{"formula": "LiCoAs", "sg": "P4/nmm", "case": "Ga substituting for Li, 25% Ga", "xc": "DFT-PBEsol", "density of states within about 0.4 eV of the Fermi energy [states/eV per atom]": 0.633, "near-EF spin polarization [%]": 12.16, "total magnetic moment per cell [μB]": 1.484, "largest on-site spin moment [μB]": 0.345}